[LC-ωPBE-D3(BJ)/SMD//B3LYP-D4 with no outer waters] InF3(H2O)4(aq) + F⁻ = InF4(H2O)2⁻ + 2 H2O (remark: the same calculation in ωB97M-V/SMD missed its lab check; the method's mean absolute error on like measurements is 8.8 log units): log10 of the binding constant at 25 °C = 18.3